According to r2SCAN+rVV10 on rescaled rev-vdW-DF2 geometries, a single Mn_Ru defect on a site 0.8 Å under the stepped (10-15) surface of Ru (remark: the same calculation in rev-vdW-DF2 missed its lab check on pure metals; its moment differs between functionals, so its structure may too) has a Mn-for-Ru replacement energy relative to a single Mn atom in vacuum and solid Ru of -4.06 eV and an E_segr from a like site at 3.9 Å depth to this site (negative if exothermic) of -0.59 eV.

At the optB88-vdW//rev-vdW-DF2 level, Co(CO)3(NO) on the mixed cobalt/silicon-terminated CoSi2 (110) surface (remark: the same calculation in rev-vdW-DF2 missed its lab check on binding energies; a bond is so stretched that an adsorbate may be little more than its pieces; a ligand is bound by another atom than usual) shows a harmonic free energy of adsorption at 10 Pa and 200 °C of -0.92 eV, a harmonic free energy of adsorption at 10 Pa and 300 °C of -0.62 eV and a harmonic free energy of adsorption at 10 Pa and 400 °C of -0.32 eV.

At the CCSD(T)//ωB97X-D3(BJ) level, the gas-phase dissociative electron attachment e⁻ + GaMe2Ph → GaMePh + CH3⁻ (remark: not checked against measurements) shows a 0 K thermochemical threshold energy of 3.26 eV.

According to r2SCAN molecular dynamics, the recoil ejection of ZrF from the surface of fluorinated monoclinic ZrO2(001) with a bridging-F coverage of 7.5 nm⁻² (kick along the outward normal to the group ZrF as a whole with ligands that it shared with its neighbours, which has 4 Zr-O, 1 Zr-F and 1 F-Zr bonds to the surface and whose Zr lies 1.14 Å below the highest atom, 1.07 nm² cell at 0 K, one trajectory after a recoil of 12.28 eV, the departing fragment being the kicked atoms with any ligands that hung on them, less any that have broken away) (remark: may be off, as the trajectory didn't conserve energy well) has a vertical rise of the escaping fragment at 13.1 fs of 0.58 Å, a vertical rise of the escaping fragment at 24.33 fs of 1.02 Å, a vertical rise of the escaping fragment at 39.8 fs of 1.54 Å, a vertical rise of the escaping fragment at 56.89 fs of 2.02 Å, a vertical rise of the escaping fragment at 79.88 fs of 2.51 Å and a vertical rise of the escaping fragment at 111.5 fs of 3.03 Å.

At the HSE06 ΔSCF on r2SCAN+rVV10 geometries level, a Fe atom (in FeHO; bonded to O, and to 2 O of the surface) of the adsorbed product of the step O-Fe(C5H5)* + H2O → O-Fe(OH)* + CpH (earlier: FeCp2 binds at O-H and loses Cp as CpH) on (101)-oriented α-cristobalite SiO2 with a single-silanol surface concentration of 4.9 × 10¹⁴ cm⁻² (coverage 0.61 per nm²) (remark: its lab check passed, but had no case like this; its calibration, in a metal, may not carry over; the product may have lower forms; less sure, as electrons probably drifted into a level that the hole pulls down; about the mean of a spin-split line; functionals disagree widely; less sure for a transition metal in a compound) shows a binding energy E_b of the iron 2p3/2 level with respect to the vacuum level of the surface without adsorbates (calibrated to one measured line) of 716.67 eV.

According to DFT-PBEsol, the band of the Ge-H stretch of GeH bonded to B and two Ge (one mode per cell) at the reacting site after the step BH3(g) → BH2* + H* (at the two atoms of one dimer (bare Ge and bare Ge)) on bare Ge(001)-2×1 (2.6 nm² cell) (remark: other bonds also changed, which the equation doesn't show; the product may have lower forms) has an avg. bond length (stretching bonds) of 1.562 Å.

According to r2SCAN+rVV10 on r2SCAN geometries, decohesion between adjacent (111) planes in cubic F2Sr [Fm-3m, No. 225] (fluorite-type structure, cut between atomic planes 1.67 Å apart, with F outermost on both sides) (remark: not checked against measurements) has a relaxed cleavage energy (sum over both faces, 1×1 cell) of 1.075 J/m^2, an unrelaxed work of separation (both surfaces combined) of 1.086 J/m^2 and a σ_max of the rigid traction–separation curve (estimated at the r²SCAN peak position) of 8.70 GPa.

According to hybrid DFT (HSE06), interstitial C near the interface of amorphous HfO2 on amorphous InGaZn4O7 (4.3 Å into the amorphous HfO2 from interface 1, bonded to 3 O at charge +4, bonded to 1 Hf + 2 O at charge +2) (remark: one site in one model; one charge is only metastable; includes a wider rearrangement of the stack; not converged with the cell's size; this method missed its lab check) has a (+4/+2) charge transition level above the VBM of amorphous HfO2 of 3.08 eV and a thermodynamic transition level (+4/+2), energy below the conduction band minimum of amorphous HfO2 of 2.47 eV.

According to DFT-PBEsol, a single Ag adatom on uncoated InAs(110) (remark: the same calculation in r2SCAN+rVV10 missed its lab check on barriers) has an adatom migration barrier for hopping in the most favourable direction of 0.128 eV.

At the HSE06 (relaxed in HSE06) + transition-state theory with r2SCAN prefactors level, F_O in amorphous In-Ga-Zn-O (In:Ga:Zn = 1:3:2) (mean over sites) (remark: a learned potential made the glass; not checked against measurements; a lower hop is often missed; one hop doesn't show how mobile it is) shows a log10 of the F jump frequency per second via the lowest-barrier path, q = +1, at 100 °C of -9.3, a log10 of the F jump frequency per second via the lowest-barrier path, q = +1, at 250 °C of -3.0 and a log10 of the F jump frequency per second via the lowest-barrier path, q = +1, at 400 °C of 0.5.

According to DFT (r2SCAN), an O atom (bonded to 3 In and 1 Ga; to 4 In and 1 Ga without the defect; 3.13 Å from the defect) at interstitial H (charge -1; as H on metal; nearest metals In at 1.8 Å, In at 1.9 Å, In at 2.9 Å, In at 3.0 Å and Ga at 3.7 Å) in indium gallium oxide (amorphous, 2 In per 1 Ga) (remark: such values missed their lab check; a learned potential made the glass; usually not the lowest form at this charge) has a ¹⁷O NMR quadrupolar coupling parameter C_Q of 1.96 MHz and an electric-field-gradient (EFG) asymmetry η of 0.80.

At the DFT (LDA) level, a 6-layer WS2 slab with layer registry AbA BcB CaC AbA CaC BcB, anions in capitals (sites lettered from the bottom, anions in capitals) (remark: not checked against measurements) shows a site-averaged electrostatic potential difference φ_2 − φ_1 (layers indexed bottom to top) of -67.1 mV, a site-averaged electrostatic potential difference φ_3 − φ_2 (layers indexed bottom to top) of -79.0 mV, a site-averaged electrostatic potential difference φ_4 − φ_3 (layers indexed bottom to top) of -77.5 mV, a site-averaged electrostatic potential difference φ_5 − φ_4 (layers indexed bottom to top) of 77.8 mV and a site-averaged electrostatic potential difference φ_6 − φ_5 (layers indexed bottom to top) of 67.1 mV.